β-BeO by r2SCAN meta-GGA → density 2.908 g cm⁻³, mean distance to the closest neighbouring atom 1.614 Å, cell parameter a 4.612 Å, unit-cell edge length c 2.686 Å, shortest interatomic distance involving Be 1.614 Å; vs lab value: density 2.69 g/cm³ (rutile, high-temperature form, above about 2050 C), a = 4.75, c = 2.74 Å (β, high-temperature phase, prepared at 2100 C, X-ray diffraction)